Calculated properties

wurtzite ZnO, stress-free
functional: DFT-PBEsol
remark: the same calculation in HSE06 missed its lab check
calculated electronic band gap: 0.72 eV

wurtzite-type Zn$_{0.67}$Mg$_{0.33}$O containing Al at 8.33% of cation sites and charge-balancing cation vacancies at 4.17% of cation sites, stress-free, one quasi-random Zn26Mg16Al4O48 cell
functional: DFT-HSE06
remark: this method missed its lab check
calculated electronic band gap (counting any defect levels): 2.79 eV

anatase TiO2 with 1 Ba for Ti and 2 F for O in 16 formula units, lowest arrangement found, stress-free, space group P-4m2
functional: HSE06 on r²SCAN+rVV10 geometries
remark: not checked against measurements
calculated electronic band gap: 3.64 eV

Y-substituted wurtzite GaN (41.7% cation-site substitution), stress-free, one quasi-random Ga28Y20N48 cell, lowest unconstrained path found for polarization reversal in 48 formula units
functional: HSE06 on r²SCAN+rVV10 geometries
calculated electronic band gap (at the transition state): 2.71 eV